r2SCAN+rVV10 predicts that Zr₃SeS₅ (P31m, trigonal) has an E_f of -1.76 eV/atom.
r²SCAN predicts that K3AuO (Pm-3m) has an E_f of -0.82 eV/atom.
r2SCAN+rVV10 gives Be₂SiC₂ (Ibca, orthorhombic) an E_f of -0.11 eV/atom.
r²SCAN predicts that W₃Lu₂O₁₂ (R3̄c, rhombohedral) has an E_f of -2.83 eV/atom.
r2SCANh gives Rb2LiTaO4 (Pca21) an E_f of -2.49 eV/atom.
r²SCAN predicts that Be₂Co₄Ge₃ (R3̄m, rhombohedral) has an E_f of -0.12 eV/atom.
r2SCAN+rVV10 predicts that ZnB₄N₄ (P3̄m1, trigonal) has an E_f of -1.24 eV/atom.
r2SCAN+rVV10 gives GeIrSe (P2₁/c, monoclinic) an E_f of -0.44 eV/atom.
r2SCAN+rVV10 gives InCu₂LiS₄ (I4̄, tetragonal) an E_f of -0.61 eV/atom.
r2SCAN+rVV10 gives Mo4Te5Se3 (R3m) an E_f of -0.45 eV/atom.
r²SCAN gives MgSi₃C₂N₂ (Pmn2₁, orthorhombic) an E_f of -0.72 eV/atom.
r2SCANh predicts that WNbLiO₆ (P1, triclinic) has an E_f of -2.50 eV/atom.